Calculated properties

α-quartz silica, defect pair of arsenic substituting for silicon and fluorine at an interstitial site, charge +1, spin 1/2, about C1 symmetry, nucleus: F with 1 O at 1.93 Å, part of the defect and with the most spin / r²SCAN on HSE06 geometries (remark: in a test radical the isotropic part was over 25% off the all-electron value) / a<sub>iso</sub>(¹⁹F): 721 MHz / b(¹⁹F) in A∥ = a + 2b: 936 MHz
amorphous oxide with a metal composition of In:Ga:Zn = 2:3:1, O atom (bonded to 3 In and 1 Ga; 2.88 Å from the defect) at interstitial H (charge -1; as a hydroxyl; nearest metals Ga at 2.3 Å, Ga at 2.4 Å, Ga at 2.5 Å, In at 2.5 Å and In at 2.8 Å) / HSE06 on r²SCAN geometries (remark: such values missed their lab check; a learned potential made the glass; it may ionize in a larger cell; metals trap two of the electrons, and in HSE06 such forms are almost never as stable as charge +1; the sign means little, as η is near 1) / ¹⁷O C_Q: 3.11 MHz
4-layer stack of MoSi2N4 in AbBcBbA BcCaCcB AbBcBbA BcCaCcB stacking, bottom-up stacking notation, uppercase anions / r²SCAN+rVV10 (remark: not checked against measurements) / layer 1 contribution to the CBM (layers counted from the bottom): 0.00 % / layer 2 contribution to the CBM (layers counted from the bottom): 100 % / layer 3 contribution to the CBM (layers counted from the bottom): 0.00 % / layer 4 contribution to the CBM (layers counted from the bottom): 0.00 %
Ti-doped layered hexagonal Zn<sub>0.67</sub>Mg<sub>0.33</sub>O with charge-compensating cation vacancies (Ti on 2.08%, vacancies on 2.08% of cation sites), layers held flat, no applied stress, one SQS realization with cell contents Zn<sub>30</sub>Mg<sub>16</sub>TiO<sub>48</sub> / DFT-r2SCAN (remark: not checked against measurements) / relative energy (wurtzite phase = 0): 28.1 meV per formula unit
surface reaction SiF<sub>4</sub>_ads → SiF<sub>3</sub>_ads + F_ads on Mo(110) with 14.3 × 10¹⁴ cm⁻² of preadsorbed Si, A = 1.12 nm² / rev-vdW-DF2 (remark: this method missed its lab check on clean surfaces' barriers; the clean surface's value is doubtful; it binds differently on the clean surface) / difference in gas-referenced transition-state energy between the covered and clean surfaces (covered − clean): 0.73 eV
rutile germanium dioxide, antimony substituting for germanium, defect charge of +1 / DFT-r2SCAN / Sb–O distance to the 4 nearest O neighbors: 1.96 Å / Sb–O bond-stretching stiffness for each of the 4 O atoms closest to Sb: 14.6 eV/Å² / 5th to 6th shortest Sb–O interatomic distance: 1.96 Å / Sb–O stretching force constant for the 5th to 6th nearest O atoms: 13.3 eV/Å²
cubic diamond (carbon), magnesium at a substitutional site, defect charge of -2 / PBEsol (partly with r²SCAN force constants) + T-matrix (remark: not checked against measurements; from a small supercell, whose images affect the defect strongly) / phonon frequency at the scattering resonance: 9.2 THz
reactant complex of the gas-phase reaction HfCp2Cl2 + SiH3OSiOSiH3 → Hf(SiCl(OSiH3)2)Cp2Cl, singlet; second reactant: a molecular model of a twofold Si, which is a silylene; surface modeled: silica / r²SCAN-D4//ωB97X-D3(BJ) (remark: not checked against measurements) / enthalpy relative to the separated reactants at 298 K: -26.9 kJ/mol
β-silicon nitride (No. 176), interstitial nitrogen, charge +2, spin 1/2, about Cs symmetry, nucleus: N with 1 N at 1.17 Å and 2 Si at 1.94 Å, part of the defect, 1.17 Å from the atom with the most spin / DD-PBE0 on HSE06 geometries / ¹⁴N isotropic hyperfine coupling constant: -7.84 MHz / nitrogen-14 anisotropic hyperfine parameter (A∥ − a)/2: 10.0 MHz / quadrupolar coupling constant C<sub>Q</sub> for nitrogen-14: 3.29 MHz / ∫(ρ↑ − ρ↓) dV over the atom's Voronoi cell: 0.121 electrons
amorphous oxide with a metal composition of In:Ga:Zn = 2:2:1, In atom (bonded to 5 O at 2.09 to 2.22 Å), quenched structure 1, no defects / LAK on r²SCAN geometries (remark: such values missed their lab check, which had only other elements; a learned potential made the glass) / C_Q(¹¹⁵In): -159 MHz
Si(O)H + OH dissociation channel of the isolated Si(O)H(OH) molecule / r²SCAN-D4//ωB97X-D3(BJ) (remark: not checked against measurements) / bond dissociation energy D_0: 5.21 eV
indium aluminum arsenide In<sub>3</sub>AlAs<sub>4</sub> (No. 215), copper at an interstitial site, atomically ordered alloy / DFT-HSE06 / minimum Cu–As interatomic distance in charge state +1: 2.56 Å
the gas-phase reaction Mg(NHtBu)2 → Mg(NHtBu) + NHtBu / a collision-limit estimate on r²SCAN-D4//PBE0-D3(BJ) (remark: not checked against measurements) / upper bound on log10(k∞/s⁻¹) at 200 °C: -13.4 / upper bound on log10(k∞/s⁻¹) at 300 °C: -7.5 / upper bound on log10(k∞/s⁻¹) at 400 °C: -3.4
the reaction CCCC* → CCC* + C* on Si-terminated CoSi2(111) / optB88-vdW//rev-vdW-DF2 (remark: the same calculation in rev-vdW-DF2 missed its lab check; the surface itself rearranges; the saddle has no imaginary mode on a rigid slab) / activation barrier relative to the adsorbed reactant: 1.80 eV
slab model of the tetragonal Hf<sub>0.5</sub>Zr<sub>0.5</sub>O<sub>2</sub> (001) surface (P42/nmc, free-standing, 6 cation layers), indices based on a 3.6 × 3.6 × 5.2 Å unit cell, layered Hf/Zr ordering, 2 adsorbed NH<sub>3</sub> per face, 26 Å² surface cell / HSE06 on r²SCAN+rVV10 geometries (remark: not checked against measurements; the lowest empty level may be a vacuum state; it may have no barrier to the lower form; sensitive to the arrangement of H; only metastable; the k-mesh can miss a band edge) / electron affinity χ (two-surface average): 0.64 eV / calculated E<sub>gap</sub> (counting any surface states): 4.40 eV
chromium ad-atom on a single freestanding sheet of 2H-phase MoTe<sub>2</sub> / rev-vdW-DF2 (remark: the same atoms are lower as another defect; not checked against measurements) / uncharged-defect formation energy (μ_Cr from bulk bcc Cr): 3.23 eV